Simulation summary

compound	space group	system	theory	average DOS within approximately ±0.2 eV of the Fermi level [states/eV per atom]
Au3Sn2Bi2(110) surface	C2/m	12.1 Å slab	HISS	0.361
MoRu4Al3(100) surface	I4/mmm	10.6 Å slab	HISS	0.316